Simulation summary

NaAg2GaCl6 [R3, no. 146] (lattice parameters set to NaAg2InCl6 values) was studied in DFT (PBEsol), where its elastic stiffness c33 equals 34.02 GPa, its elastic stiffness c44 equals 5.12 GPa, its Poisson's ratio from the Hill-averaged bulk and shear moduli equals 0.382, its aggregate compressional wave velocity VP equals 3.069 km/s, its transverse wave speed cT in a polycrystalline solid equals 1.340 km/s and its Debye temperature (elastic) equals 157.1 K.

Within DFT (PBEsol), LaNiO3 [R-3c, no. 167] (uniaxial strain ε = +2.4% along [1-100]) is found to have a total energy per atom referenced to zero strain of 1.881 meV/atom and a uniaxial stress (tension positive) of 3.364 GPa.

Within mBEEF, ZrNi2Si2 [I4/mmm] (+2.25% shear strain between [100] and [001]) is found to have a density of electronic states g(E) within roughly 0.2 eV on either side of the Fermi level of 0.533 states/eV per atom.

Within GW (G0W0 from PBEsol), TiSiC2 [P6_3mc, no. 186] is found to have a calculated min. direct gap of 1.750 eV.

Within HSE03, FeMg6Ge2 [P-62m] (-4.5% biaxial strain in the (11-20) plane) is found to have a magnetic moment per atom of 0.30 μB per atom.

Within HSE06 hybrid DFT, In2BiTe [P4/mmm, no. 123] is found to have a formation energy from the elements of -0.17 eV per atom.

BaAl4O7 [C2/c, no. 15] was studied in MACE-MPA-0 (machine-learned potential), where its lowest q = 0 optical phonon frequency ν_opt (minus sign if imaginary) equals 66.65 1/cm.

Within DFT (PBEsol), CsPbH [P21/m] is found to have a shear modulus (VRH average) of 5.20 GPa, a modulus of elasticity (Hill average) of 13.45 GPa, a Poisson's ratio from the Hill-averaged bulk and shear moduli of 0.293, an aggregate compressional wave velocity VP of 1.794 km/s and a transverse wave speed cT in a polycrystalline solid of 0.971 km/s.

AuCuO [P2_1/m, no. 11] (-1% isotropic strain within the (100) plane) was studied in HSE06 hybrid DFT, where its unit-cell edge length a equals 4.646 Å, its lattice constant b equals 6.352 Å, its unit-cell parameter c equals 6.238 Å, its density equals 9.986 g/cm^3, its ⟨dNN⟩ equals 1.926 Å and its d_min(O–first shell) equals 1.860 Å.

Within HSE06 hybrid DFT, PdRuSi2 [P4mm] is found to have a cell volume per atom of 13.5 Å³/atom.

Fe4CuPd2Ni [P4/mmm] was studied in DFT (PBEsol), where its cell volume per atom equals 12.2 Å³/atom.

Within Stillinger-Weber (force field), Cd4Hg3S6Se [R3m] is found to have a shear modulus (VRH average) of 31.84 GPa, a modulus of elasticity (Hill average) of 81.67 GPa, an elastic stiffness c11 of 108.8 GPa, an elastic stiffness c12 of 41.12 GPa, an elastic stiffness c13 of 37.91 GPa and an elastic stiffness c33 of 112.0 GPa.

Within HSE06 hybrid DFT, Sc5P4S [I4/mmm, no. 139] (at 3 GPa) is found to have a calculated band gap of 0.00 eV.

Within DFT (PBEsol), Rh3GaC [Pm-3m, no. 221] is found to have a B0 of 248 GPa.

C6H18BGaO [P21/c] (at 1 GPa) was studied in rVV10, where its calculated band gap equals 5.38 eV.

Li3AgLu4Se8 [P-3m1, no. 164] was studied in HSE06 hybrid DFT, where its calculated min. direct gap equals 2.216 eV and its median optical transition energy equals 6.272 eV.

An isolated sheet of NpSO5 was studied in PBEsol+U, where its maximum atom-resolved spin moment equals 0.776 μ_B.

Ge2Si3 [Imma] was studied in HSE06 hybrid DFT, where its calculated min. direct gap equals 1.001 eV.

Within TM, Hf2FeN [R3m, no. 160] is found to have a magnetic moment per atom of 0.32 μB per atom.

Fe4Co [C2/m, no. 12] was studied in DFT (PBEsol), where its calculated band gap equals 0.00 eV.

B2 RuGa [Pm-3m] (-0.75% biaxial strain in the (001) plane) was studied in optB88-vdW, where its lowest q = 0 optical phonon frequency ν_opt (minus sign if imaginary) equals 212.3 1/cm.

Lu4Sc2IrO12 [P1, no. 1] was studied in r2SCAN meta-GGA, where its maximum atom-resolved spin moment equals 1.365 μ_B.

Within r2SCAN meta-GGA, TaCu6Al5 [Cmmm, no. 65] (+0.8% isotropic strain within the (001) plane) is found to have a density of electronic states g(E) within roughly 0.4 eV on either side of the Fermi level of 0.369 states/eV per atom, a total energy per atom referenced to zero strain of 0.488 meV/atom and a direction-averaged in-plane stress σip (positive for tension) of 0.644 GPa.

Within HISS, Zn2SeO [P-4m2, no. 115] is found to have a cell volume per atom of 16.3 Å³/atom.